Computed values

Neutral Ni on the Rh site (NiRh) in Rh4Ni (space group No. 87) (30-atom cell, Rh-rich) was studied in r2SCAN+rVV10 (remark: doubtful: it includes the strain energy of another functional's geometry), where its formation energy equals 0.08 eV.
Within mBEEF, neutral interstitial As (As_i) in In2GaAs3 (space group No. 4) (24-atom cell, from the pure elements) (remark: doubtful: it includes the strain energy of another functional's geometry) is found to have a formation energy of 2.49 eV.
Within PBEsol, a neutral Li interstitial in Ge8SSe6Te (space group P1) (32-atom cell, from the pure elements) (remark: doubtful) is found to have a formation energy of -0.04 eV.
A neutral S vacancy defect (VS) (site 2 of 6) in Cd5ZnS6 (space group No. 6) (24-atom cell, from the pure elements) was studied in PBEsol, where its formation energy equals 2.62 eV.
A neutral P vacancy defect (VP) (site 4 of 5) in SbP5 (space group No. 8) (60-atom cell, Sb-rich) was studied in rVV10, where its formation energy equals 1.30 eV.
A neutral Bi vacancy defect (VBi) in MgZr6Bi2 (space group No. 157) (27-atom cell, from the pure elements) was studied in TM (remark: doubtful: it includes the strain energy of another functional's geometry), where its formation energy equals 3.99 eV.
Within r2SCAN, a neutral Cu vacancy defect (VCu) (next to 3 Ag and 9 Cu) in Ag3Cu2Al3 (space group No. 156) (32-atom cell, from the pure elements) is found to have a formation energy of 0.74 eV.
Neutral Zn on the Ni site (ZnNi) (site 3 of 5) in NbNi14Zn (space group No. 123) (32-atom cell, from the pure elements) was studied in PBEsol, where its formation energy equals -0.50 eV.